DFT results

When C8H18N2NiS2 in Pc is calculated with r2SCAN + spin-orbit coupling, the spin splitting of the valence band is 2 meV and the conduction-band spin splitting Δc is 5 meV.
We ran r2SCAN + spin-orbit coupling on PbLa₂Br₂ (lead lanthanum bromide) in R3̄m, No. 166 and found that its spin splitting of the valence band is 0.00 meV, its valence-band spin-splitting coefficient α is 0.00 eV Å, its conduction-band spin splitting Δc is 0.00 meV and its CB spin-splitting coefficient α is 0.00 eV Å.
We ran r2SCAN + spin-orbit coupling on AgMgGaTe₃ (silver magnesium gallium telluride) in Cm, No. 8 and found that its spin splitting of the valence band is 9 meV, its valence-band spin-splitting coefficient α is 0.42 eV Å, its conduction-band spin splitting Δc is 0.00 meV and its CB spin-splitting coefficient α is 0.35 eV Å.
We ran r2SCAN + spin-orbit coupling on SrSnS₃ (strontium tin sulfide) in Cmcm, No. 63 and found that its spin splitting of the valence band is 0.00 meV, its valence-band spin-splitting coefficient α is 0.00 eV Å, its conduction-band spin splitting Δc is 0.00 meV and its CB spin-splitting coefficient α is 0.00 eV Å.
When Ca2MgF6 in P42/mnm is calculated with r2SCAN + spin-orbit coupling, the spin splitting of the valence band is 0.00 meV, the valence-band spin-splitting coefficient α is 0.00 eV Å, the conduction-band spin splitting Δc is 0.00 meV and the CB spin-splitting coefficient α is 0.00 eV Å.
We ran r2SCAN + spin-orbit coupling on AcPdTaO₆ (actinium palladium tantalum oxide) in P3̄1c, No. 163 and found that its spin splitting of the valence band is 0.00 meV, its valence-band spin-splitting coefficient α is 0.00 eV Å, its conduction-band spin splitting Δc is 0.00 meV and its CB spin-splitting coefficient α is 0.00 eV Å.
We ran r2SCAN + spin-orbit coupling on MgNb₂Rh₃Sb₃ (magnesium niobium rhodium antimonide) in Cc, No. 9 and found that its spin splitting of the valence band is 12 meV, its conduction-band spin splitting Δc is 0.00 meV and its CB spin-splitting coefficient α is 0.07 eV Å.
We ran r2SCAN + spin-orbit coupling on barium trimolybdate in P2₁/c, No. 14 and found that its spin splitting of the valence band is 0.00 meV, its valence-band spin-splitting coefficient α is 0.00 eV Å, its conduction-band spin splitting Δc is 0.00 meV and its CB spin-splitting coefficient α is 0.00 eV Å.
When sulfur tetrabromide in Ama2, No. 40 is calculated with r2SCAN + spin-orbit coupling, the spin splitting of the valence band is 37 meV, the valence-band spin-splitting coefficient α is 0.32 eV Å, the conduction-band spin splitting Δc is 7 meV and the CB spin-splitting coefficient α is 0.12 eV Å.
We ran r2SCAN + spin-orbit coupling on ordered Sn₀.₁₂₅Ge₀.₈₇₅Te in R3m, No. 160 and found that its spin splitting of the valence band is 10 meV, its valence-band spin-splitting coefficient α is 0.59 eV Å, its conduction-band spin splitting Δc is 27 meV and its CB spin-splitting coefficient α is 0.06 eV Å.
When Na₄PdP₂S₈ in P1̄, No. 2 is calculated with r2SCAN + spin-orbit coupling, the spin splitting of the valence band is 0.00 meV, the valence-band spin-splitting coefficient α is 0.00 eV Å, the conduction-band spin splitting Δc is 0.00 meV and the CB spin-splitting coefficient α is 0.00 eV Å.
We ran r2SCAN + spin-orbit coupling on K₂SnCl₂F₄ in I4/mmm, No. 139 and found that its spin splitting of the valence band is 0.00 meV, its valence-band spin-splitting coefficient α is 0.00 eV Å, its conduction-band spin splitting Δc is 0.00 meV and its CB spin-splitting coefficient α is 0.00 eV Å.
We ran r2SCAN + spin-orbit coupling on C10H13ClO2 in P21 and found that its spin splitting of the valence band is 0.00 meV and its conduction-band spin splitting Δc is 0.00 meV.
We ran r2SCAN + spin-orbit coupling on NaSbP₂S₆ in P2₁/c, No. 14 and found that its spin splitting of the valence band is 0.00 meV, its valence-band spin-splitting coefficient α is 0.00 eV Å, its conduction-band spin splitting Δc is 0.00 meV and its CB spin-splitting coefficient α is 0.00 eV Å.
When C8H7BF4O2Si in P-1 is calculated with r2SCAN + spin-orbit coupling, the spin splitting of the valence band is 0.00 meV, the valence-band spin-splitting coefficient α is 0.00 eV Å, the conduction-band spin splitting Δc is 0.00 meV and the CB spin-splitting coefficient α is 0.00 eV Å.
We ran r2SCAN + spin-orbit coupling on C₇H₁₀O₄S₂ in Cc, No. 9 and found that its spin splitting of the valence band is 3 meV and its conduction-band spin splitting Δc is 0.00 meV.